First-principles data

compound, system, functional, remark, ground-state IAO charge of O [e]
HfSiO4 on Si(001), O atom (bonded to 2 Si at 1.63 to 1.64 Å with an angle of 145°; 4.1 Å from the defect's centre; 0.1 Å into the Si from the interface) at a Si dangling bond (backed by three Si) (charge +1; 1.0 Å into the Si from the interface) in a stack, HSE06, one small model of the interface, -0.89
SiO2 on Si(001) (model 2), O atom (bonded to 2 Si at 1.69 Å with an angle of 139°; 2.0 Å into the Si from the interface) in a stack, HSE06, one small model of the interface, -0.87
o-HfO2(100)/a-SiO2 heterostructure, added O atom (bonded to 1 Si at 1.59 Å and 1 Hf at 2.06 Å with an angle of 98°; 0.6 Å into the amorphous SiO2 from the interface) at interstitial O (charge -2; 0.6 Å into the amorphous SiO2 from the interface) in a stack, HSE06, one small model of the interface, -0.89
SiO2 on (11-20) 4H-SiC, O atom (bonded to 3 Si at 1.81 to 1.85 Å; 4.5 Å from the defect's centre; 0.5 Å into the amorphous SiO2 from the interface) at an O vacancy (charge +1; spin moment 1 μB; 0.6 Å into the amorphous SiO2 from the interface) in a stack, HSE06, one small model of the interface, -0.80